DFT results

Na2WO2F4 in No. 12 / DFT (r2SCAN) (remark: doubtful) / harmonic mean of the directional hole effective masses 2.926 m_0
SrMgO4 in No. 5 / WC / harmonic mean of the directional hole effective masses 1.808 m_0
magnesium boron nitride (Mg3BN3) in No. 123 / TASK (remark: doubtful) / harmonic mean of the directional hole effective masses 0.869 m_0
scandium phosphate (ScPO4) in No. 13 / DFT (LDA) / harmonic mean of the directional hole effective masses 1.903 m_0
LaYCN2O2 in No. 156 / TASK (remark: doubtful) / harmonic mean of the directional hole effective masses 1.974 m_0
Cd5S3Te2 in No. 119 / LAK / harmonic mean of the directional hole effective masses 0.347 m_0
KRbNa2Cd2Te4 in C222 / DFT (PBEsol) / harmonic mean of the directional hole effective masses 0.298 m_0 / modulus of rigidity (Hill average) 7.01 GPa / VRH-averaged elastic modulus E 18.68 GPa / maximum zone-centre vibrational frequency of the computational cell 216.6 cm^-1 / enthalpy of mixing ΔH_mix from the I-4m2 end members RbNaCdTe2 and KNaCdTe2 0.469 meV atom⁻¹ / Poisson's ratio from the Hill-averaged bulk and shear moduli 0.333
CsK2InCl6 in No. 146 / DFT (LDA) (remark: doubtful) / harmonic mean of the directional hole effective masses 4.828 m_0
Rb5KSOTe in P4mm / mBEEF (remark: doubtful) / harmonic mean of the directional hole effective masses 2.539 m_0
KCsLiVTe4 in I-4 / DFT (LDA) / harmonic mean of the directional hole effective masses 1.167 m_0
Ag4ICl3 in Pm-3m / DFT (PBEsol) / harmonic mean of the directional hole effective masses 0.414 m_0 / modulus of rigidity (Hill average) 10.30 GPa / VRH-averaged elastic modulus E 29.04 GPa / maximum zone-centre vibrational frequency of the computational cell 162.2 cm^-1 / Poisson's ratio from the Hill-averaged bulk and shear moduli 0.410 / longitudinal wave speed c_L in a polycrystal 3.284 km s⁻¹
CsScSe2 in No. 15 / r2SCAN+D3(BJ)-ATM / harmonic mean of the directional hole effective masses 1.463 m_0
SrZrAs2O8 in No. 12 / r2SCAN+D3(BJ)-ATM (remark: doubtful) / harmonic mean of the directional hole effective masses 4.519 m_0
Pb3CdS4 in C2/m / DFT (r2SCAN) / harmonic mean of the directional hole effective masses 0.295 m_0
BaSrMgB2O6 in No. 8 / DFT (PBEsol) (remark: doubtful) / harmonic mean of the directional hole effective masses 1.353 m_0
Pt3SO5 in No. 146 / DFT (LDA) / harmonic mean of the directional hole effective masses 1.841 m_0
NaGaS2 in No. 164 / DFT (PBEsol) / harmonic mean of the directional hole effective masses 0.558 m_0 / modulus of rigidity (Hill average) 32.86 GPa / VRH-averaged elastic modulus E 83.43 GPa / c11 126.1 GPa / c12 47.64 GPa
CdMn2ZrO6 in R3 / DFT (r2SCAN) / harmonic mean of the directional hole effective masses 0.637 m_0 / maximum local spin moment 4.087 μB
Cs3RbTl2In2Te4 in No. 6 / DFT (PBEsol) / harmonic mean of the directional hole effective masses 0.833 m_0 / modulus of rigidity (Hill average) 5.91 GPa / VRH-averaged elastic modulus E 15.66 GPa / maximum zone-centre vibrational frequency of the computational cell 124.7 cm^-1 / enthalpy of mixing ΔH_mix from the Pm end members Cs2TlInTe2 and Rb2TlInTe2 -1.072 meV atom⁻¹ / Poisson's ratio from the Hill-averaged bulk and shear moduli 0.325
CsRbSF6 in No. 156 / DFT (r2SCAN) (remark: doubtful) / harmonic mean of the directional hole effective masses 3.176 m_0
Sn4S3O3 in No. 8 / rVV10 (remark: doubtful) / harmonic mean of the directional hole effective masses 1.420 m_0
Mg2Cd3SSe4 in No. 44 / WC / harmonic mean of the directional hole effective masses 0.315 m_0
Cs2SCl4IBr in I4mm / DFT (PBEsol) / harmonic mean of the directional hole effective masses 1.201 m_0 / modulus of rigidity (Hill average) 6.25 GPa / VRH-averaged elastic modulus E 15.82 GPa / Poisson's ratio from the Hill-averaged bulk and shear moduli 0.267 / longitudinal wave speed c_L in a polycrystal 2.270 km s⁻¹
Y2SeO5 in No. 39 / r2SCAN+D3(BJ) / harmonic mean of the directional hole effective masses 1.974 m_0